Simulation summary

Q: What does r2SCAN+U give for monoclinic Ba2CdPuO6 in P21/c?
A: The E_form is -2.71 eV per atom.

Q: What does r²SCAN give for KNa2AsO4 in Pmn21?
A: The E_form is -1.88 eV per atom.

Q: What does r2SCAN+rVV10 give for monoclinic KNaGe2Cl6 in C2/c?
A: The E_form is -1.45 eV per atom.

Task: estimate the r²SCAN result for hexagonal Ni3Pt in P63/mmc.
Answer: E_form -0.06 eV per atom